First-principles data

Task: estimate the DFT (PBEsol) result for a (100)-oriented surface of orthorhombic Si₂CGe (No. 31) (10.0-Å-thick slab).
Answer: EA 4.49 eV